Computed values

Formula & Space group & Functional & Total magnetic moment per atom [Bohr magnetons per atom] \\
\hline
TiReSSe$_3$ & P3m1 & r2SCAN meta-GGA & 0.11 \\